First-principles data

Q: What does DFT-r2SCAN give for Sn3C (space group P63mc)?
A: The density is 6.369 g/cm3, the mean nearest-neighbour distance is 2.357 Å, the unit-cell parameter a is 3.449 Å, the length of lattice vector c is 18.64 Å and the Sn-site bond distance averaged over the first neighbor shell is 2.741 Å.